{"compound": "Cu2CdGeSe3Te", "space_group": "Cm", "method": "r2SCAN", "volume [Å³ per atom]": 24.4}
{"compound": "trigonal zirconium titanium platinum silicide (ZrTi2Pt3Si3)", "space_group": "P3m1", "system": "-2% biaxial strain in the (0001) plane", "method": "PBEsol", "volume [Å³ per atom]": 16.9}
{"compound": "orthorhombic In3Sn intermetallic", "space_group": "Pmmn", "method": "r2SCAN", "remark": "doubtful", "volume [Å³ per atom]": 26.8}
{"compound": "monoclinic Au2Cu2In intermetallic", "space_group": "C2/m", "method": "r2SCAN", "volume [Å³ per atom]": 15.9}
{"compound": "tetragonal potassium sodium oxide (KNaO)", "space_group": "P4/nmm", "method": "LDA", "volume [Å³ per atom]": 15.2}
{"compound": "rhombohedral Ge2Bi2S5", "space_group": "R3m", "method": "rVV10", "volume [Å³ per atom]": 25.1}
{"compound": "orthorhombic PbSn3Te3Se", "space_group": "Amm2", "method": "PBEsol", "volume [Å³ per atom]": 30.4}
{"compound": "LiAg2Sc3O6", "space_group": "C2/m", "method": "r2SCAN", "volume [Å³ per atom]": 13.5}